With HSE06, we obtain for Pa2CrZnO8 in C2/m a calculated minimum direct energy gap of 2.36 eV and a calculated energy gap including spin-orbit interaction of 2.22 eV. Calculations on PdMn2Sc3Ge3 in Amm2 with r2SCAN yield a maximum sphere-projected spin moment of 3.63 μB and a min E(other magnetic orders) − min E(altermagnetic orders) of -61 meV per magnetic atom. With r2SCAN, we obtain for CrNi14Ga in P4/mmm a calculated band gap of 0.00 eV. Calculations on Ni3Cu3Se8 in R-3m with r2SCAN yield a Cu 3d partial density of states at the Fermi level per eV per Cu atom of 0.35, a Ni 3d partial density of states at the Fermi level per eV per Ni atom of 0.43 and a Se 4p partial density of states at the Fermi level per eV per Se atom of 0.63. Calculations on PaK3F8 in I4/mmm with r2SCAN shifted to the HSE06 gap yield a n(0) of 1.47, an electronic contribution to the dielectric constant of 2.17, a refractive index at 589 nm of 1.49, a long-wavelength birefringence of 0.001, a birefringence Δn at 589 nm of 0.001 and an Abbe number of 64. Calculations on Cu3CeRb2F12 in R-3m with r2SCAN+U yield an EFG tensor eigenvalue Vzz for Rb of -1.07 ×10²¹ V/m², a Rb quadrupolar asymmetry parameter ηQ of 0.14, a magnitude of the Rb quadrupole coupling constant of 3.44 MHz, a position of the highest-frequency peak in the rubidium NQR spectrum of 1.72 MHz, an EFG tensor eigenvalue Vzz for Cu of -23.0 ×10²¹ V/m² and a Cu quadrupolar asymmetry parameter ηQ of 0.13. Calculations on Tl2MnTi2S6 in C2/m with r2SCAN yield an effective hole mass parallel to b of 0.42 m_e, a hole effective mass mh* at 4° from [100] of 0.77 m_e and a hole effective mass at 4° from the normal to the ab plane of 2.5 m_e. Calculations on Ga4Sc2La in Immm with r2SCAN yield an average imaginary part of the interband relative permittivity (800–2500 nm) of 26.